{"formula": "TiSHCl", "sg": "#160", "xc": "TASK", "directionally averaged hole effective mass (harmonic mean) [m_e]": 1.016, "50th-percentile optical transition energy [eV]": 4.902}
{"formula": "MgTiS3", "sg": "#15", "xc": "r²SCAN", "remark": "doubtful", "directionally averaged hole effective mass (harmonic mean) [m_e]": 1.875}
{"formula": "C17H22O5S", "sg": "P1", "case": "at 1.5 GPa", "xc": "optB86b-vdW", "remark": "doubtful", "directionally averaged hole effective mass (harmonic mean) [m_e]": 4.929}
{"formula": "C18H4Cl4N4S4", "sg": "P-1", "case": "at 2 GPa", "xc": "rVV10", "directionally averaged hole effective mass (harmonic mean) [m_e]": 1.083}